We ran SevenNet-l3i5 (machine-learned potential) on BiLa2SbO4Te2 in #38 and found that its V/N is 21.3 Å³/atom.

When In2Se in P63/mmc is calculated with BEEF-vdW (remark: doubtful: it includes the strain energy of another functional's geometry), the formation energy is -0.28 eV atom⁻¹.

When In5Cu in #123 is calculated with BEEF-vdW, the V/N is 25.4 Å³/atom.

When GaPtTiLi in #216 is calculated with HSE, the calculated band-gap energy is 1.79 eV.

When MnCd2PN4 in #42 is calculated with GGA-PBEsol, the crystal density is 6.224 g/cm3, the nearest-neighbor distance averaged over all atoms is 1.840 Å, the unit-cell parameter a is 6.411 Å, the b-axis length is 6.411 Å, the c is 9.524 Å and the mean Cd-site bond distance (CN = 4) is 2.213 Å.

We ran r²SCAN on FeErC2 in #38 and found that its density of states within about 0.2 eV of the Fermi energy is 0.795 states/eV per atom, its mean carrier speed at the Fermi energy is 1.697 10⁵ m/s, its spin polarisation in the vicinity of the Fermi level is -73.52 % and its max. atomic spin moment m_s is 2.781 μ_B.

We ran GGA-PBEsol on Cs2Rb2Mg4Sb3As in I4mm and found that its Debye temperature derived from elastic moduli is 183.6 K.

When In3MgBa in #119 (+1.5% strain applied along the [100] axis) is calculated with SevenNet-0 (machine-learned potential), the V/N is 30.8 Å³/atom.